Simulation summary

polar Pca2₁ Hf<sub>0.5</sub>Zr<sub>0.5</sub>O<sub>2</sub> containing Gd on 6.25% of cation sites together with compensating O-site vacancies on 1.56% of O sites, lattice-matched to the polar phase's (001) plane under -2% biaxial strain, own minimum-energy orientation, cation disorder from a single Hf<sub>15</sub>Zr<sub>15</sub>Gd<sub>2</sub>O<sub>63</sub> SQS by HSE06 on r²SCAN+rVV10 geometries (remark: not checked against measurements; 4f levels left out) → highest filled level relative to the polar Pca21 film's (aligned at the anions) -0.07 eV, lowest empty level relative to the polar Pca21 film's (aligned at the anions) -0.04 eV
gadolinium-doped ZrO<sub>2</sub>, monoclinic P21/c polymorph, 6.25% cation-site substitution, 1.56% of O sites vacant as compensation, lattice-matched to the polar phase's (001) plane under +2% biaxial strain, own minimum-energy orientation, cation disorder from a single Zr<sub>30</sub>Gd<sub>2</sub>O<sub>63</sub> SQS by HSE06 on r²SCAN+rVV10 geometries (remark: not checked against measurements; 4f levels left out) → highest filled level relative to the polar Pca21 film's (aligned at the anions) 0.07 eV, lowest empty level relative to the polar Pca21 film's (aligned at the anions) 0.26 eV
vacancy-compensated Ca-doped Hf<sub>0.5</sub>Zr<sub>0.5</sub>O<sub>2</sub> in the antipolar Pbca structure, 3.12% Ca on cation sites, 1.56% V_O on O sites, lattice-matched to the polar phase's (001) plane under -1% biaxial strain, own minimum-energy orientation, cation disorder from a single Zr<sub>16</sub>Hf<sub>15</sub>CaO<sub>63</sub> SQS by HSE06 on r²SCAN+rVV10 geometries (remark: not checked against measurements) → highest filled level relative to the polar Pca21 film's (aligned at the anions) -0.11 eV, lowest empty level relative to the polar Pca21 film's (aligned at the anions) 0.17 eV
aluminum-doped ZrO<sub>2</sub>, monoclinic P21/c polymorph, 6.25% cation-site substitution, 1.56% of O sites vacant as compensation, lattice-matched to the polar phase's (001) plane under -3% biaxial strain, own minimum-energy orientation, cation disorder from a single Zr<sub>30</sub>Al<sub>2</sub>O<sub>63</sub> SQS by HSE06 on r²SCAN+rVV10 geometries (remark: not checked against measurements) → highest filled level relative to the polar Pca21 film's (aligned at the anions) -0.06 eV, lowest empty level relative to the polar Pca21 film's (aligned at the anions) -0.15 eV
orthorhombic antipolar ZrO<sub>2</sub> (space group No. 61, Pbca) containing silicon on 6.25% of its cation sites, lattice-matched to the polar phase's (111) plane under -1% biaxial strain, own minimum-energy orientation, cation disorder from a single Zr<sub>30</sub>Si<sub>2</sub>O<sub>64</sub> SQS by HSE06 on r²SCAN+rVV10 geometries (remark: not checked against measurements) → highest filled level relative to the polar Pca21 film's (aligned at the anions) 0.06 eV, lowest empty level relative to the polar Pca21 film's (aligned at the anions) -0.29 eV
t-phase ZrO<sub>2</sub> (space group P42/nmc) with 6.25 cation% Ge, lattice-matched to the polar phase's (111) plane under 0% biaxial strain, own minimum-energy orientation, cation disorder from a single Zr<sub>30</sub>Ge<sub>2</sub>O<sub>64</sub> SQS by HSE06 on r²SCAN+rVV10 geometries (remark: not checked against measurements) → highest filled level relative to the polar Pca21 film's (aligned at the anions) -0.10 eV, lowest empty level relative to the polar Pca21 film's (aligned at the anions) 0.25 eV
monoclinic (P21/c) ZrO2 with Ba on 3.12% of the cation sites and compensating vacancies on 1.56% of the O sites, clamped to the polar phase's (111) plane at +1% biaxial strain, in its own lowest orientation, one quasi-random Zr31BaO63 cell by HSE06 on r²SCAN+rVV10 geometries (remark: not checked against measurements) → highest filled level relative to the polar Pca21 film's (aligned at the anions) -0.06 eV, lowest empty level relative to the polar Pca21 film's (aligned at the anions) -0.03 eV
polar Pca2₁ Hf<sub>0.5</sub>Zr<sub>0.5</sub>O<sub>2</sub> containing Sc on 6.25% of cation sites together with compensating O-site vacancies on 1.56% of O sites, lattice-matched to the polar phase's (111) plane under -1% biaxial strain, own minimum-energy orientation, cation disorder from a single Hf<sub>15</sub>Zr<sub>15</sub>Sc<sub>2</sub>O<sub>63</sub> SQS by HSE06 on r²SCAN+rVV10 geometries (remark: not checked against measurements) → highest filled level relative to the polar Pca21 film's (aligned at the anions) 0.00 eV, lowest empty level relative to the polar Pca21 film's (aligned at the anions) 0.01 eV
tetragonal P42/nmc Hf<sub>0.5</sub>Zr<sub>0.5</sub>O<sub>2</sub> with La substituting 6.25% of the cation sites and charge-compensating vacancies on 1.56% of the O sites, lattice-matched to the polar phase's (111) plane under 0% biaxial strain, own minimum-energy orientation, cation disorder from a single Hf<sub>15</sub>Zr<sub>15</sub>La<sub>2</sub>O<sub>63</sub> SQS by HSE06 on r²SCAN+rVV10 geometries (remark: not checked against measurements; the tetragonal cell is distorted, and is tetragonal only on average) → highest filled level relative to the polar Pca21 film's (aligned at the anions) -0.06 eV, lowest empty level relative to the polar Pca21 film's (aligned at the anions) 0.54 eV
antipolar orthorhombic (Pbca) HfO2, clamped to the polar phase's (111) plane at +2% biaxial strain, in its own lowest orientation by HSE06 on r²SCAN+rVV10 geometries (remark: not checked against measurements) → highest filled level relative to the polar Pca21 film's (aligned at the anions) -0.07 eV, lowest empty level relative to the polar Pca21 film's (aligned at the anions) -0.26 eV
nonpolar orthorhombic Pbcn polymorph of HfO<sub>2</sub> at an Ce cation fraction of 6.25%, lattice-matched to the polar phase's (001) plane under -1% biaxial strain, own minimum-energy orientation, cation disorder from a single Hf<sub>30</sub>Ce<sub>2</sub>O<sub>64</sub> SQS by HSE06 on r²SCAN+rVV10 geometries (remark: not checked against measurements) → highest filled level relative to the polar Pca21 film's (aligned at the anions) -0.34 eV, lowest empty level relative to the polar Pca21 film's (aligned at the anions) -0.23 eV
antipolar orthorhombic (Pbca) ZrO2 with Mg on 3.12% of the cation sites and compensating vacancies on 1.56% of the O sites, clamped to the polar phase's (001) plane at -2% biaxial strain, in its own lowest orientation, one quasi-random Zr31MgO63 cell by HSE06 on r²SCAN+rVV10 geometries (remark: not checked against measurements) → highest filled level relative to the polar Pca21 film's (aligned at the anions) -0.14 eV, lowest empty level relative to the polar Pca21 film's (aligned at the anions) -0.06 eV